According to r2SCAN+rVV10, C16H15BrN2O2 [Cc] has a ΔE(VB1–VB2) of 0.01 eV.
At the r2SCAN+rVV10 level, Cd2Rb3Br3Cl4 [Immm] shows a ΔE(VB1–VB2) of 0.00 eV.
At the r²SCAN level, CsEr2Cu3Se5 [Cmcm] shows a ΔE(VB1–VB2) of 0.00 eV.
At the r²SCAN level, VBO4 [I-4] shows a ΔE(VB1–VB2) of 0.00 eV.